Formula	Space group	Functional	Heat of formation [eV atom⁻¹]
GePtTe	P2$_{1}$3, no. 198	DFT (r2SCAN)	-0.48